Computed values

We ran HSEsol on rock-salt RbF (Fm-3m, no. 225) and found that its calculated minimum direct energy gap is 7.761 eV. In the lab, it shows a band gap of 10.4 eV.
We ran HSE06 on the lead tin mercury selenide PbSnHgSe3 (P2_1/m, no. 11) and found that its calculated minimum direct energy gap is 1.170 eV.
We ran CAM-B3LYP on the lead aluminum hafnium oxide PbAl2HfO6 (Amm2, no. 38) and found that its calculated minimum direct energy gap is 7.845 eV and its median energy of optical transitions is 12.91 eV.
When CH7N7O4 (Pc, no. 7) is calculated with B3LYP, the calculated minimum direct energy gap is 4.190 eV.